crystal; space group; system; theory; remark; E_f [eV]
ordered Mg0.25Cd0.625Zn0.125S; Cm, monoclinic; H_i⁰ center, 32 atoms per supercell, pure elements as reference; PET-MAD-S 1.6 (machine-learned potential); -; 1.39
Ca2Zn3Ga4Al; P-4m2; neutral Zn interstitial, 30-atom cell, from the pure elements; DFT-HSE06; doubtful: it includes the strain energy of another functional's geometry; 1.85
CdZnGeO4; Cm, monoclinic; F_i⁰ center, 28 atoms per supercell, pure elements as reference; r2SCAN+rVV10; -; -0.82
ThAsS; P4/nmm; neutral As vacancy, 24-atom cell, from the pure elements; DFT-HSE06; doubtful: it includes the strain energy of another functional's geometry; 1.52